{"compound": "YPtSi₂", "space_group": "P2₁/m", "system": "V_{Si} (q = 0) defect (4-fold site), 32-atom cell, from the pure elements", "method": "PET-OMAD-S (machine-learned potential)", "formation energy E_f [eV]": 1.57}
{"compound": "Pb₂HfNbO₆", "space_group": "I4mm", "system": "V_{O} (q = 0) defect (site 3 of 3), 30-atom cell, from the pure elements", "method": "LDA", "remark": "doubtful: it includes the strain energy of another functional's geometry", "formation energy E_f [eV]": 5.66}
{"compound": "Au₄Ga₃Sn₃", "space_group": "P3m1", "system": "Ga_{Au} (q = 0) defect (site 2 of 4), 40-atom cell, from the pure elements", "method": "LDA", "remark": "doubtful: it includes the strain energy of another functional's geometry", "formation energy E_f [eV]": 0.35}
{"compound": "AlB2-type NbB2", "space_group": "P6/mmm", "system": "neutral B vacancy, 24-atom cell, Nb-rich", "method": "SCAN", "remark": "doubtful: it includes the strain energy of another functional's geometry", "formation energy E_f [eV]": -0.68}
{"compound": "Ta₂PdC", "space_group": "R-3m", "system": "V_{Ta} (q = 0) defect, 28-atom cell, from the pure elements", "method": "PET-OMat-S (machine-learned potential)", "formation energy E_f [eV]": 2.94}
{"compound": "Y3Sn7", "space_group": "Cmmm", "system": "neutral Sn vacancy (site 1 of 4), 30-atom cell, Y-rich", "method": "r²SCAN", "formation energy E_f [eV]": -0.62}
{"compound": "Hf3ZrS7Te", "space_group": "Pm", "system": "neutral S interstitial, 24-atom cell, from the pure elements", "method": "HSE06+D3(BJ)", "remark": "doubtful: it includes the strain energy of another functional's geometry", "formation energy E_f [eV]": 0.47}
{"compound": "SnSi5C4Ge2", "space_group": "Pmm2", "system": "neutral Ge-on-Sn antisite, 48-atom cell, from the pure elements", "method": "SevenNet-0 (machine-learned potential)", "remark": "doubtful: it relaxed to a cell whose proportions differ from the given one's by over 8%", "formation energy E_f [eV]": -0.99}
{"compound": "MnO₂ (manganese dioxide)", "space_group": "Pnnm", "system": "Oᵢ (q = 0) defect, 24-atom cell, O-rich", "method": "HSE", "remark": "doubtful: it includes the strain energy of another functional's geometry", "formation energy E_f [eV]": 3.96}
{"compound": "ZrNbSb", "space_group": "I4/mmm", "system": "Zr_{Nb} (q = 0) defect, 30-atom cell, from the pure elements", "method": "r²SCAN", "formation energy E_f [eV]": -0.38}
{"compound": "Hf₃ZrTi₂N₆", "space_group": "P4/mmm", "system": "Zr_{Ti} (q = 0) defect, 48-atom cell, from the pure elements", "method": "PET-OMat-S (machine-learned potential)", "formation energy E_f [eV]": -0.10}
{"compound": "SrMgIrO₆", "space_group": "P312", "system": "Srᵢ (q = 0) defect, 27-atom cell, from the pure elements", "method": "HSE", "remark": "doubtful: it includes the strain energy of another functional's geometry", "formation energy E_f [eV]": -5.88}
{"compound": "Ti₂NbRu₆Al₃", "space_group": "C2/m", "system": "V_{Al} (q = 0) defect (site 2 of 2), 24-atom cell, from the pure elements", "method": "GGA-PBEsol", "formation energy E_f [eV]": 5.05}
{"compound": "LaIr4B4", "space_group": "P42/n", "system": "neutral Ir vacancy, 36-atom cell, from the pure elements", "method": "r2SCAN+SOC", "remark": "doubtful: it includes the strain energy of another functional's geometry", "formation energy E_f [eV]": 2.41}
{"compound": "K2NbCl6", "space_group": "P-3m1", "system": "neutral Nb interstitial, 27-atom cell, from the pure elements", "method": "rVV10", "formation energy E_f [eV]": 0.51}
{"compound": "Nb₃Mo₃Al₂C₄", "space_group": "P3m1", "system": "V_{Al} (q = 0) defect (next to 6 Al and 6 Mo), 48-atom cell, from the pure elements", "method": "HSE", "remark": "doubtful: it includes the strain energy of another functional's geometry", "formation energy E_f [eV]": 1.80}
{"compound": "HfNbTi₂O₈", "space_group": "C222", "system": "Oᵢ (q = 0) defect, 36-atom cell, from the pure elements", "method": "MACE-MPA-0 (machine-learned potential)", "formation energy E_f [eV]": -2.11}
{"compound": "LaRhPd₂Al₄", "space_group": "R-3m", "system": "V_{La} (q = 0) defect, 32-atom cell, from the pure elements", "method": "WC", "remark": "doubtful: it includes the strain energy of another functional's geometry", "formation energy E_f [eV]": 3.58}
{"compound": "La5Co2Ge", "space_group": "Fmmm", "system": "neutral Ge vacancy, 32-atom cell, from the pure elements", "method": "BEEF-vdW", "remark": "doubtful: it includes the strain energy of another functional's geometry", "formation energy E_f [eV]": 2.49}
{"compound": "Ag₈Cu", "space_group": "P-3m1", "system": "Cuᵢ (q = 0) defect, 36-atom cell, Ag-rich", "method": "r²SCAN", "formation energy E_f [eV]": 1.01}
{"compound": "TlPdF₃", "space_group": "Pm-3m", "system": "V_{Pd} (q = 0) defect, 40-atom cell, from the pure elements", "method": "r²SCAN", "formation energy E_f [eV]": -0.67}
{"compound": "MgSc3N", "space_group": "Pm-3m", "system": "neutral N vacancy, 35-atom cell, from the pure elements", "method": "MACE-MPA-0 (machine-learned potential)", "formation energy E_f [eV]": 4.07}
{"compound": "SrCaAuSi₃", "space_group": "Fmmm", "system": "Ca_{Sr} (q = 0) defect, 24-atom cell, from the pure elements", "method": "HSE", "remark": "doubtful: it includes the strain energy of another functional's geometry", "formation energy E_f [eV]": 0.04}
{"compound": "CsH2N", "space_group": "P1", "system": "neutral Cs vacancy, 52-atom cell, from the pure elements", "method": "SCAN+rVV10", "remark": "doubtful: it includes the strain energy of another functional's geometry", "formation energy E_f [eV]": 2.94}
{"compound": "ZrNb2MoS8", "space_group": "P3m1", "system": "neutral Mo-on-S antisite (site 4 of 8), 36-atom cell, from the pure elements", "method": "mBEEF", "remark": "doubtful: it includes the strain energy of another functional's geometry", "formation energy E_f [eV]": 3.59}
{"compound": "PdCuSn₄", "space_group": "Fmmm", "system": "Bᵢ (q = 0) defect, 24-atom cell, from the pure elements", "method": "r²SCAN", "remark": "doubtful", "formation energy E_f [eV]": 2.41}
{"compound": "Zn₃In₂Ge₃N₈", "space_group": "Cmm2", "system": "Geᵢ (q = 0) defect, 32-atom cell, from the pure elements", "method": "GGA-PBEsol", "formation energy E_f [eV]": 3.28}
{"compound": "SrAg₇Zn₅", "space_group": "C2", "system": "Agᵢ (q = 0) defect, 26-atom cell, from the pure elements", "method": "SOGGA", "remark": "doubtful: it includes the strain energy of another functional's geometry", "formation energy E_f [eV]": 1.23}
{"compound": "SrSc₂Te₄", "space_group": "P2₁/m", "system": "V_{Te} (q = 0) defect (next to 4 Sc), 28-atom cell, from the pure elements", "method": "r2SCAN+rVV10", "remark": "doubtful: it includes the strain energy of another functional's geometry", "formation energy E_f [eV]": 3.83}
{"compound": "Al₈NP₇", "space_group": "P-4m2", "system": "Oᵢ (q = 0) defect, 64-atom cell, from the pure elements", "method": "GGA-PBEsol", "formation energy E_f [eV]": -2.08}
{"compound": "Sr₃CaSn₄O₁₂", "space_group": "Pm", "system": "V_{O} (q = 0) defect (site 2 of 8), 40-atom cell, from the pure elements", "method": "r²SCAN", "formation energy E_f [eV]": 4.76}
{"compound": "Y3Sc3In2N8", "space_group": "P2/m", "system": "neutral N vacancy (next to 1 In, 2 Sc and 3 Y), 32-atom cell, from the pure elements", "method": "GGA-PBEsol", "formation energy E_f [eV]": 3.05}